Simulation summary

compound & symmetry & system & method & result & measured \\
\hline
CsSc$_2$F$_7$ & Cmmm & - & SevenNet-0 (machine-learned potential) & formation energy per atom -3.72 eV per atom & - \\
half-Heusler HfPdSn & F$\bar{4}$3m & (111) in-plane biaxial strain of -1.2% & DFT-PBEsol & E$_{strain}$ 5.114 meV per atom; ⟨σ$_∥$⟩ (tension positive) -3.203 GPa & - \\
SrPtWO6 & P312 & - & DFT (r2SCAN) & a 5.254 angstrom; c 5.322 angstrom; D$_{calc}$ 7.344 g/cm³; mean nearest-neighbour (NN) spacing 2.003 angstrom & - \\
4H-Ge & P6$_3$/mmc & uniaxially strained by -2.4% along [11$\bar{2}$0], zero transverse strain & DFT-PBEsol & E$_{strain}$ 5.669 meV per atom; uniaxial tensile stress (negative in compression) -3.391 GPa & - \\
AlAs & - & -1.5% uniaxial strain parallel to [110] & DFT-PBEsol & static dielectric constant ε$_0$ 11.5 & unstrained AlAs (zincblende, F-43m): static permittivity 10.1 (300 K) \\
Co$_2$HfSi$_2$ & I4/mmm & sheared by +3.6% between the [100] and [001] axes & AM05 & N(E) within ~0.2 eV of E$_F$ 0.512 states/eV per atom; E$_{strain}$ 6.481 meV per atom; shear stress σ$_s$ 4.458 GPa & - \\
MgHg$_2$Se$_2$Te & Cm & - & DFT-PBEsol & calculated E$_{gap}$ 0.00 eV & - \\
CsCuAlF6 & C2 & - & r2SCAN+rVV10 & highest spin moment of any atom 0.795 Bohr magnetons & - \\